Ba8AgBi8Cl39 (space group P2, monoclinic); HSEsol; cell volume per atom: 32.5 Å^3/atom
InTaN2 (space group P63/mmc, hexagonal); DFT (r2SCAN); cell volume per atom: 11.5 Å^3/atom
Ba3VO5 (space group P4/mmm, tetragonal); DFT (r2SCAN); cell volume per atom: 16.5 Å^3/atom
Nd3PmPa4O16 (space group P-4m2, tetragonal); DFT (r2SCAN); cell volume per atom: 13.6 Å^3/atom
RbNbSe2 (space group R3m, rhombohedral); r²SCAN+rVV10; cell volume per atom: 23.7 Å^3/atom
RbBa3Sr4Ir4Ta4O24 (space group P-43m, cubic); DFT (r2SCAN); cell volume per atom: 12.9 Å^3/atom
Mg18GeSe6S13 (space group R-3); r²SCAN+rVV10; cell volume per atom: 18.5 Å^3/atom
beryllium diphosphate (Be2P2O7) (space group Pnma, orthorhombic); DFT (r2SCAN); cell volume per atom: 11.0 Å^3/atom
TlAgThS3 (space group Cmcm); DFT (r2SCAN); cell volume per atom: 26.2 Å^3/atom
Rb2V3O8 (space group P4bm); r²SCAN+U; cell volume per atom: 17.1 Å^3/atom
Zr2Ge (space group I4/mcm, tetragonal); DFT (r2SCAN); cell volume per atom: 20.0 Å^3/atom
LiVIr2 (space group Fm-3m, cubic); r²SCAN+rVV10; cell volume per atom: 12.6 Å^3/atom